Calculated properties

compound & symmetry & method & result \\
\hline
thallium cobalt trichloride & P6$_3$/mmc & r²SCAN+rVV10 & volume 24 Å³ per atom \\
W4Co2Ni3Be3 & Amm2 & r2SCAN meta-GGA & formation energy -0.1 eV per atom \\
Pd3Br2Cl4 & P-1 & r²SCAN+rVV10 & density 4.83 g/cm³; cohesive energy 2.97 eV/atom \\
perovskite lanthanum yttrium oxide & - & derived from the RPA on formation and cohesion (on PBEsol's orbitals) & formation energy per O atom by the RPA -6.17 eV \\